Q: What does OFR2 give for TiCrIr6 [P-6m2]?
A: The density of states within about 0.2 eV of the Fermi level is 0.526 states/eV per atom.

Task: estimate the DFT-LDA result for Fe2Pd6Au [Fmmm] (non-spin-polarized).
Answer: density of states within about 0.4 eV of the Fermi level 1.804 states/eV per atom

Q: What does mTASK give for Pb2CdHgSe4 [I-42m] (remark: doubtful)?
A: The hole mass (harmonic mean over directions) is 0.810 m_e.

Task: estimate the DFT (PBEsol) result for Co2Ag2Ir3 [Cm].
Answer: density of states within about 0.2 eV of the Fermi level 1.144 states/eV per atom, spin polarisation near the Fermi level -13.23 % and largest spin moment on one atom 1.685 μB

Task: estimate the PBE+U result for Gd5Ga2P [Amm2].
Answer: energy of formation -0.66 eV per atom

Task: estimate the HSE06 hybrid DFT result for MgZn3STe3 [Amm2] (ε_[100] = +1%, uniaxial).
Answer: volume 27.8 Å³ per atom

Q: What does PBEsol+DMFT give for Co4Al3Ge [Pmmm] (ε_[001] = -1%, uniaxial)?
A: The largest lasting moment of a d shell in the paramagnet is 0.270 μB, the largest instantaneous moment of a d shell is 1.338 μB and the mass enhancement of the quasiparticles is 1.524.

Q: What does BLYP give for La2Cr2CSi2 [I4/mmm]?
A: The density of states within about 0.2 eV of the Fermi level is 0.828 states/eV per atom.

Q: What does DFT (PBEsol) give for MnFe5Ga4 [P4/mmm] (strained +1.12% in shear between [100] and [001])?
A: The density of states within about 0.2 eV of the Fermi level is 1.160 states/eV per atom, the spin polarisation near the Fermi level is -21.34 %, the largest spin moment on one atom is 2.002 μB, the energy relative to the unstrained cell is 0.644 meV/atom and the shear stress is 1.577 GPa.

Task: estimate the r2SCAN+D3(BJ) result for C8H18N2Te4 [C2/m].
Answer: computed band gap 1.10 eV

Q: What does HSE06+D3 give for C3Cl3N3 [C2/c]?
A: The lattice constant a is 13.00 Å, the lattice constant b is 7.476 Å, the lattice constant c is 7.765 Å, the density is 1.871 g/cm³, the mean distance to the nearest neighbour is 1.448 Å and the β of the conventional cell is 119.9 °.

Q: What does DFT (PBEsol) give for WCo2Ni [P4/mmm]?
A: The energy of formation is -0.07 eV per atom.

Q: What does rVV10 give for C22H8NiO6S12 [P21/c] (pressure: 3 GPa) (remark: doubtful: the cell isn't fully relaxed)?
A: The hole mass (harmonic mean over directions) is 1.333 m_e.

Task: estimate the DFT (PBEsol) result for SrSc2S4 [I422].
Answer: lowest optical phonon at the zone centre (negative if imaginary) 49.42 cm⁻¹, mean electronic relative permittivity 5.862 and long-wavelength refractive index (mean over directions) 2.421

Q: What does OFR2 give for BaMg2Ge2 [I4/mmm]?
A: The energy of formation is -0.54 eV per atom.

Q: What does r2SCAN meta-GGA give for Mn3Ir4Ga [Pmmm] (-2.4% biaxial strain in the (001) plane, other dimensions held)?
A: The net moment is 1.25 μB per atom.